formula; symmetry; system; method; remark; result
alpha-cristobalite SiO2 (101) surface carrying 4.9 × 10¹⁴ single silanols/cm²; -; band of the symmetric N-C stretch of CH3 bonded to N (2 modes per cell) at the reacting site before the step O-Hf(C5H5)(NMe2)2* → O-HfH(C5H5)(NMe2)* + MeN=CH2 (earlier: HfCp(NMe2)3 binds at O-H and loses NMe2 as HNMe2), simulation cell of 1.6 nm²; GGA-PBEsol; not checked against measurements; infrared intensity (per cell, field normal to the surface) 31 km/mol
reaction AlH(CH3)2* → AlH(CH3)* + CH3* on Al-terminated θ-CuAl2(001) precovered with 3.8 (Cp) per nm²; -; A = 1.83 nm²; optB88-vdW//rev-vdW-DF2; "the same calculation in rev-vdW-DF2 missed its lab check on clean surfaces' barriers; the barrier may be far too high, as the path may not begin at the reactant's lowest pose; the saddle has no imaginary mode on a rigid slab; the surface itself rearranges; the layer rearranges into a higher form than its reference, and a lower one may exist; the search may have missed a lower arrangement of the layer; it binds differently on the clean surface; the clean surface's cell may differ in width"; energy of the transition state less that on the clean surface, both relative to the gas 1.69 eV
surface-hydroxylated m-HfO2(-111) (2.3 OH_t and 2.3 OH_br per nm²); -; "C atom (in C5O5W; bonded to O and W; C-O 1.15 Å, C-W 1.97 Å) of the adsorbed product of the step W(CO)6 → W(CO)5* + CO, surface concentration Γ = 0.76 nm⁻²"; PBEsol ΔSCF on r2SCAN+rVV10 geometries; "its lab check passed, but had no case like this; the product may have lower forms"; core-level C 1s binding energy (from the vacuum level of the adsorbate-free surface, calibrated to one measured line) 291.42 eV
tetragonal MoSi2 (molybdenum disilicide); I4/mmm; one S atom captured by the Mo monovacancy, S at a site neighboring 5 Si; RPBE on rescaled r2SCAN geometries; not checked against measurements; "binding energy of interstitial S to the vacancy (positive if they attract, without zero-point energy) 4.55 eV; binding energy of interstitial S to the vacancy (positive if they attract, with zero-point energy from r2SCAN) 4.58 eV"
hydroxylated (0001) face of La2O3 in the hexagonal phase with an areal density of 10.0 OH per nm²; -; gain peak (mostly the O-H stretch of weakly hydrogen-bonded OH bonded to Hf and two La) in the infrared difference spectrum (after less before, reacting groups only, field normal to the surface, 20 cm-1 line width) of the step O-HfCl3* + H2O → O-HfCl2(OH)* + HCl (earlier: HfCl4 binds at O-H and loses Cl as HCl), simulation cell of 1.2 nm²; r2SCAN+rVV10; "not checked against measurements; one of several forms of this termination; the product may have lower forms"; infrared intensity gained (per cell, as that of one line of the same height) 6.2 km/mol
COOH adsorbed on Rh(111) precovered with 1.3 (Cp) per nm²; -; 1.57 nm² cell; RPBE//rev-vdW-DF2; the same calculation in rev-vdW-DF2 missed its lab check on clean surfaces; formation energy (against H2O(g), CH4(g) and H2(g)) 2.00 eV
Al at the Σ9 (114)[1-10] symmetric tilt grain boundary in bcc W; -; substituting on the most open W site, one solute atom per 0.85 nm²; r²SCAN; this method missed its lab check; segregation energy from a substitutional site in bulk W (negative if bound) -0.37 eV
orthorhombic ZrSi2 (zirconium disilicide); Cmcm; sodium atom occupying a zirconium lattice site, Δμi ≤ 0 and vacancy E_f ≥ 0 as the only bounds on the rich limits, no limits from other compounds; RPBE on r2SCAN geometries; not checked against measurements; "solution energy (Zr-rich, Na from bulk Na) 3.13 eV; solution energy (Si-rich, Na from bulk Na) 1.47 eV"
(10-10) face of AlN whose topmost Al atoms each carry one NH2 and whose topmost N atoms each carry one H; -; "band of the Hf-N stretch of N bonded to two C and Hf (mixed with the rock of CH3 bonded to N; rock of CH3 bonded to C; one mode per cell) at the reacting site after the step N-H* + Hf(NEtMe)4 → N-Hf(NEtMe)3* + HNEtMe, simulation cell of 0.9 nm²"; GGA-PBEsol; the product may have lower forms; harmonic wavenumber 541 cm-1
zinc-blende GaP; F-43m; Mg on Ga's site next to O on P's site, charge -2, Cs symmetry, atom: the defect's O, with 2 Ga and 1 Mg as neighbours; r²SCAN; -; "single-atom (Einstein) wavenumber (stiffest axis, with all other atoms held) 536 cm-1; single-atom (Einstein) wavenumber (middle axis, with all other atoms held) 448 cm-1; single-atom (Einstein) wavenumber (softest axis, with all other atoms held) 218 cm-1"
cubic Al3Sc (scandium trialuminide); Pm-3m; pair made of an aluminum-site vacancy and oxygen at an interstitial site, in a hole beside the vacant site; PBEsol + defect scattering theory; not checked against measurements; residual resistivity in the dilute limit 19.6 μΩ cm per at.%
amorphous Ga-Zn mixed oxide with a molar Ga-to-Zn ratio of 5:1; -; "O atom (bonded to 2 Ga and 1 Zn; 3.59 Å from the defect) at interstitial H (charge -1; as H on metal; nearest metals Zn at 1.7 Å, Ga at 1.7 Å, Zn at 2.8 Å, Ga at 3.1 Å and Ga at 3.1 Å)"; r²SCAN; "not checked against measurements; a learned potential made the glass; usually not the lowest form at this charge; without the cell's charged background, about 0.2 eV higher per unit of positive charge; with the core hole its sign may differ"; "initial-state O 1s binding-energy shift (relative to its element's mean in the defect-free film) -0.50 eV; initial-state O 1s binding-energy shift (relative to the same atom without the defect) 0.01 eV"
tetragonal TiAl (titanium aluminide); P4/mmm; L1₀, equal biaxial tensile strain in (110), normal direction relaxed; r²SCAN; "not checked against measurements; approximate; only a few wavevectors were tested"; "true stress at the first instability (by a soft phonon) 10.6 GPa; engineering biaxial strain at the first instability 5.2 %"
antipolar Pbca Hf0.5Zr0.5O2 (100) slab in vacuum (6 cation layers); -; indices for lattice parameters 10.0, 5.2 and 5.1 Å, cation planes alternately Hf and Zr, ε_biaxial = +1.5%, pristine surfaces; one-shot HSE06 on r2SCAN+rVV10 orbitals and geometries; "not checked against measurements; it may have no barrier to the lower form; only metastable"; "surface energy (mean of both faces, relative to the equally strained crystal) 1.75 J/m2; energy relative to the bulk monoclinic (P21/c) phase without strain 575.0 meV per cation"
Si0.5Ge0.5(100)-2×1 with one H saturating the dangling bond of each dimer atom; -; etch step (*Ge)2(*SiH)Ge• + Br2(g) → (*Ge)2(*SiH)GeBr + Br(g) (the dangling bond taking Br from Br2), in-plane cell area of 1.22 nm²; HSE06-D3(BJ)//r2SCAN+rVV10; "not checked against measurements; its electronic state is in doubt; one random arrangement of the alloy; other bonds change too; the by-product is still bonded"; desorption energy of the gaseous product 0.91 eV
amorphous GeSe; -; one H2 molecule, at one cell's lowest site, centred 3.42 Å from the nearest atom of the undisturbed glass, closest contact H to Se 3.21 Å; r2SCAN+rVV10; "not checked against measurements; a learned potential made the glass"; "solution energy (from the free gas, negative if bound) -0.13 eV; zero-point correction to the solution energy 0.05 eV"
clean amorphous Al2O3 surface; -; "surface Al atom (bonded to 5 O; 2.4 Å below the adsorbate-free surface's top heavy atom) beside intact adsorbed PH3, surface concentration Γ = 0.90 nm⁻²"; r2SCAN ΔSCF on r2SCAN+rVV10 geometries; "its lab check passed, but had no case like this; one small patch, and a learned potential made the glass; its calibration, in a metal, may not carry over"; core-level Al 2p3/2 binding energy (from the vacuum level of the adsorbate-free surface, calibrated to one measured line) 80.27 eV
rutile (titanium dioxide); -; technetium atom occupying a titanium lattice site, total magnetization (μB): 2 for q = -1, 3 for q = -2; DD-r2SCAN; depends on the cell's size; "transition level above valence band (-1/-2) 3.09 eV; transition level below conduction band (-1/-2) 0.39 eV"
(CH3)3CNH2(ads) → CH3C(CH2)(CH3)NH2(ads) + H(ads) on Ir(111) at a NH precoverage of 7.8 nm⁻²; -; A = 1.03 nm²; harmonic transition-state theory on RPBE//rev-vdW-DF2; "the layer has a lower arrangement that the search missed; the barrier may be too high, as the path starts above the reactants' lowest state; the layer rearranges into a higher form than its reference, and a lower one may exist; may be too fast, as any rise to the separated fragments isn't counted"; "log10 of the forward rate constant in s⁻¹ (200 °C) -11.2; log10 of the forward rate constant in s⁻¹ (300 °C) -7.2; log10 of the forward rate constant in s⁻¹ (400 °C) -4.3; log10 of the reaction probability per collision from the gas (300 °C, if the layer doesn't block it) -24.8"
bare Ru(0001) surface; -; "band of the skeletal bend at W bonded to five F and three Ru (mixed with the Ru-F stretch of F bonded to Ru and W; the lower in wavenumber of 2 such; one mode per cell) at the reacting site before the step WF5* → WF4* + F* (earlier: WF6 dissociates at its bond to F), simulation cell of 1.0 nm²"; rev-vdW-DF2; not checked against measurements; infrared intensity (per cell, field normal to the surface) 1.5 km/mol
H-decorated B_Si near the (001) Si–SiO2 interface; -; z = 7.8 Å into Si, with z = 0 at interface 1; TASK; "one site in one model; one charge is only metastable; the same calculation in HSE06 missed its lab check"; transition level above valence band of Si (0/-1) 1.20 eV
amorphous-phase Ga2O3; -; O atom (bonded to 3 Ga at 1.85 to 2.09 Å), defect-free, melt-quenched sample 6; r2SCAN with semicore states; "such values missed their lab check; a learned potential made the glass"; quadrupole coupling C_Q of ¹⁷O 5.96 MHz
a bilayer of ZrSSe (Se-Zr-S from the bottom) on ZrSe2 midway between AbC AcB and AbC BaC stacking; -; sites lettered from the bottom, anions in capitals, strained to a common lattice; rev-vdW-DF2; "not checked against measurements; sensitive to the choice of valence shells"; "energy relative to AbC AcB stacking 14.74 meV per unit cell; interlayer spacing between the facing atomic planes 3.154 Å"
attack by two HF(aq) on the SiN_x model cluster Si(NH2)(OH)2-N(SiH3)2 with rupture of the Si–N bond; -; extra explicit H2O: 3, etchant: 1 mol/L, preassociated, mechanism: associative; PBE0-D3(BJ)/SMD//B3LYP-D4; this method missed its lab check; "Gibbs energy of the reactant complex relative to the separated reactants (25 °C) -15.3 kJ/mol; Gibbs energy of the first transition state relative to the separated reactants (Si-F forms, 25 °C) 13.1 kJ/mol; Gibbs energy of the first intermediate relative to the separated reactants (adduct, 25 °C) -22.7 kJ/mol; Gibbs energy of the second transition state relative to the separated reactants (Si-F forms and H transfer, 25 °C) 13.3 kJ/mol; Gibbs energy of the second intermediate relative to the separated reactants (adduct, 25 °C) -3.6 kJ/mol; Gibbs energy of the third transition state relative to the separated reactants (2 H transfers, 25 °C) -2.7 kJ/mol"
amorphous In-Zn mixed oxide with a molar In-to-Zn ratio of 1:3; -; "Zn atom (bonded to 4 O; 2.77 Å from the defect) at interstitial H (charge +1; as a hydroxyl; nearest metals Zn at 2.3 Å, Zn at 2.5 Å, Zn at 2.5 Å, Zn at 2.5 Å and In at 2.6 Å)"; r²SCAN; "such values missed their lab check; a learned potential made the glass"; "quadrupole coupling C_Q of ⁶⁷Zn 5.2 MHz; field-gradient asymmetry η 0.40"
F⁻-induced Si–O bond scission in the SiO2 model cluster Si(OH)F2-OSiH3 in water; -; with 4 extra explicit water molecules and 1 M etchant, via an associative route; ωB97M-V/SMD//B3LYP-D4; "this method missed its lab check; the vibrations don't confirm a saddle"; electronic energy of the first transition state relative to the separated reactants (Si-F forms) -54.3 kJ/mol
h-boron nitride; -; pair made of a magnesium atom occupying a boron lattice site and a magnesium atom occupying a boron lattice site, at the experimental lattice parameters, charge state 0; r²SCAN; -; "Bader charge of N (one atom 1.3 Å from the defect's centre) -1.44 e; Bader charge of N (one atom 1.8 Å from the defect's centre) -2.25 e; Bader charge of N (one atom 2.2 Å from the defect's centre) -2.19 e; Bader charge of B (one atom 2.3 Å from the defect's centre) 2.19 e; Bader charge of B (one atom 2.4 Å from the defect's centre) 2.16 e; Bader charge of N (one atom 2.4 Å from the defect's centre) -2.20 e"
H_i defect in amorphous In-Sn oxide, cation ratio In:Sn = 9:1; -; 153-atom cell, configuration 3, Fermi energy at the conduction band edge, ½H2 reference; HISS; "a learned potential made the glass; not checked against measurements; includes a lasting rearrangement of the glass"; formation energy at the most stable site (charge -1, as a hydroxyl beside two trapped electrons) 0.42 eV
rhombohedral LaAlO3; R-3c; Hf on Al's site next to N on O's site, in its lowest form at each charge; r²SCAN; "rough, as the host's stress is far from linear; not checked against measurements"; "lowest principal value of the elastic dipole (positive if it expands the crystal) (charge +2, Fermi level at the valence band top) 10.6 eV; middle principal value of the elastic dipole (positive if it expands the crystal) (charge +2, Fermi level at the valence band top) 26.5 eV; highest principal value of the elastic dipole (positive if it expands the crystal) (charge +2, Fermi level at the valence band top) 34.1 eV"
N(CH3)2* on Al/Rh-terminated RhAl(110) precovered with 4.0 Cl*/nm²; -; A = 1.01 nm²; optB88-vdW//rev-vdW-DF2; "the same calculation in rev-vdW-DF2 missed its lab check on clean surfaces; the layer rearranges into a higher form than its reference, and a lower one may exist"; "formation energy (against CH4(g), NH3(g) and H2(g)) 1.33 eV; change in adsorption energy from the clean surface (positive if weaker) 0.05 eV"
clean Si(001)-2×1; -; "band of the C-B stretch of BH2 bonded to C and Si (mixed with the Si-C stretch of C bonded to B and three Si; one mode per cell) at the reacting site after the step BH3(g) → BH2* + H* (at the two atoms of one dimer (bare Si and bare C)), 2.4 nm² cell"; r2SCAN+rVV10; the product may have lower forms; "mean length of the stretching bonds 1.557 Å; Cartesian force constant between the bond's two atoms (along the bond) 18.1 eV/Å²; share of the named motion in the band 62 %"
ML MoS2:F (F in place of S, 2.9 per nm²); -; recoil ejection of MoF from the surface, one trajectory at a recoil energy of 11.29 eV, collective outward-normal kick to MoF including bridging ligands, 3 Mo-S, 2 Mo-F and 1 F-Mo surface bonds, Mo 1.51 Å below the highest atom, 1.40 nm² cell, 0 K, departing species defined as the kicked atoms and any ligands hanging on them, excluding any that split off; r2SCAN molecular dynamics; -; "magnetic moment within the departing fragment's atomic spheres (at 13.73 fs) 0.00 μB; magnetic moment within the departing fragment's atomic spheres (at 28.15 fs) 2.72 μB; magnetic moment within the departing fragment's atomic spheres (at 46.95 fs) 3.09 μB; magnetic moment within the departing fragment's atomic spheres (at 65.55 fs) 3.26 μB; magnetic moment within the departing fragment's atomic spheres (at 88.39 fs) 3.02 μB; magnetic moment within the departing fragment's atomic spheres (at 108.01 fs) 3.22 μB"